We ran r²SCAN molecular dynamics on one impact of a neutral 25 eV Ar atom on β-Si3N4 (0001) with surface densities of 6.0 Si–H and 6.0 NH per square nanometre (incident along the normal, on a line that passes 0.10 Å from H 0.6 Å above the top and 0.53 Å from N 0.2 Å below the top, slab at 0 K, depths below the host's highest atom, negative above it) (remark: one trajectory, not a mean) and found that its change in potential energy ΔU at t = 210.8 fs is 5.69 eV and its change in potential energy ΔU at t = 251 fs is 4.06 eV. We ran r²SCAN molecular dynamics on the recoil ejection of Br from the surface of (0001)-oriented ruthenium with 1.3 × 10¹⁴ bromine atoms/cm² added to its bare surface (kick along the outward normal to the Br atom, which has 3 Br-Ru bonds to the surface and is outermost, 0.76 nm² cell at 0 K, one trajectory after a recoil of 3.94 eV) and found that its change in potential energy ΔU at t = 17.17 fs is 0.61 eV, its change in potential energy ΔU at t = 37.62 fs is 1.58 eV, its change in potential energy ΔU at t = 62.57 fs is 2.40 eV, its change in potential energy ΔU at t = 88.28 fs is 2.92 eV and its change in potential energy ΔU at t = 124.07 fs is 3.23 eV. We ran r²SCAN molecular dynamics on one impact of a neutral 25 eV Ar atom on α-quartz SiO2(0001) with 9.7 geminal silanols per nm² after 9.7 OH per nm² were exchanged for Cl (incident along the normal, aimed at a point 0.1 Å from the highest Si atom, on a line that passes 1.31 Å from Cl 1.5 Å above the top and 0.10 Å from Si at the top, slab at 0 K, depths below the host's highest atom, negative above it) (remark: one trajectory, not a mean) and found that its change in potential energy ΔU at t = 1.2 fs is 0.00 eV, its change in potential energy ΔU at t = 7.1 fs is 0.09 eV, its change in potential energy ΔU at t = 13 fs is 0.93 eV, its change in potential energy ΔU at t = 19 fs is 4.36 eV, its change in potential energy ΔU at t = 24.1 fs is 7.67 eV and its change in potential energy ΔU at t = 26.9 fs is 7.75 eV. When the recoil ejection of GeH from the surface of Si0.5Ge0.5(100) with OH on each dimer's Si and H on its Ge, alternating sides along the row (kick along the outward normal to the group GeH as a whole, which has 3 Ge-Si bonds to the surface and whose Ge lies 2.14 Å below the highest atom, 1.22 nm² cell at 0 K, one trajectory after a recoil of 8.597 eV) is calculated with r²SCAN molecular dynamics, the change in potential energy ΔU at t = 149.59 fs is 6.71 eV and the change in potential energy ΔU at t = 193.55 fs is 6.80 eV. When one impact of a neutral 25 eV Ar atom on aminated monoclinic HfO2(001), with 3.8 bridging NH2 and 3.8 bridging OH per nm², after adding 3.8 HF per nm² (incident along the normal, on a line that passes 0.12 Å from F 0.3 Å above the top and 1.94 Å from Hf 0.8 Å below the top, slab at 0 K, depths below the host's highest atom, negative above it) is calculated with r²SCAN molecular dynamics (remark: the total energy wasn't well conserved; one trajectory, not a mean), the change in potential energy ΔU at t = 1.2 fs is -0.03 eV, the change in potential energy ΔU at t = 7.1 fs is 0.00 eV, the change in potential energy ΔU at t = 13 fs is 0.61 eV, the change in potential energy ΔU at t = 19 fs is 5.11 eV, the change in potential energy ΔU at t = 22.7 fs is 9.20 eV and the change in potential energy ΔU at t = 29.2 fs is 9.32 eV. When one impact of a neutral 15 eV Ar atom on ML WSe2 (incident along the normal, on a line that passes 0.51 Å from Se at the top and 1.48 Å from W 1.7 Å below the top, slab at 0 K, depths below the host's highest atom, negative above it) is calculated with r²SCAN molecular dynamics (remark: one trajectory, not a mean), the change in potential energy ΔU at t = 56.8 fs is 8.34 eV, the change in potential energy ΔU at t = 71.9 fs is 4.84 eV, the change in potential energy ΔU at t = 86.4 fs is 3.92 eV, the change in potential energy ΔU at t = 100.4 fs is 5.27 eV, the change in potential energy ΔU at t = 114.4 fs is 6.89 eV and the change in potential energy ΔU at t = 155.1 fs is 7.45 eV. We ran r²SCAN molecular dynamics on the recoil ejection of H from the surface of (111)-oriented copper with 13.7 × 10¹⁴ hydrogen atoms/cm² added to its bare surface (kick along the outward normal to the H atom, which has 3 H-Cu bonds to the surface and is outermost, 0.66 nm² cell at 0 K, one trajectory after a recoil of 2.76 eV) and found that its change in potential energy ΔU at t = 2.42 fs is 0.56 eV, its change in potential energy ΔU at t = 5.38 fs is 1.60 eV, its change in potential energy ΔU at t = 9.9 fs is 2.32 eV and its change in potential energy ΔU at t = 15.62 fs is 2.53 eV. We ran r²SCAN molecular dynamics on the recoil ejection of TiO from the surface of clean TiN(100) after substituting O for N at 8.4 nm⁻² (kick along the outward normal to the group TiO as a whole with ligands that it shared with its neighbours, which has 2 Ti-N, 2 Ti-O and 4 O-Ti bonds to the surface and whose Ti lies 0.36 Å below the highest atom, 0.71 nm² cell at 0 K, one trajectory after a recoil of 10.32 eV) and found that its change in potential energy ΔU at t = 110.12 fs is 7.93 eV, its change in potential energy ΔU at t = 149.42 fs is 8.22 eV and its change in potential energy ΔU at t = 197.08 fs is 7.87 eV. When one impact of a neutral 50 eV Ar atom on p(2×2)-reconstructed Si(100) (initially bare, buckled dimers) after an uptake of 10.2 Cl atoms nm⁻² (incident along the normal, aimed at a point 0.1 Å from the highest atom, which is Cl, on a line that passes 0.10 Å from Cl 1.0 Å above the top and 1.68 Å from Si at the top, slab at 0 K, depths below the host's highest atom, negative above it) is calculated with r²SCAN molecular dynamics (remark: one trajectory, not a mean), the change in potential energy ΔU at t = 0.8 fs is 0.00 eV, the change in potential energy ΔU at t = 5 fs is 0.12 eV, the change in potential energy ΔU at t = 9.2 fs is 1.35 eV, the change in potential energy ΔU at t = 13.6 fs is 8.83 eV, the change in potential energy ΔU at t = 18.9 fs is 24.76 eV and the change in potential energy ΔU at t = 20.3 fs is 22.85 eV.